Computed values

[r²SCAN on r²SCAN+rVV10 geometries] bare Rh(111) slab, surface Rh atom (bonded to 9 Rh, and to N of the adsorbate; 0.1 Å above the adsorbate-free surface's top heavy atom) beside intact adsorbed HNEtMe, areal coverage of 1.01 per square nanometer: net Bader charge of the rhodium atom in the ground state = 0.11 e, final-state Bader charge of Rh, including the core-hole charge = -0.02 e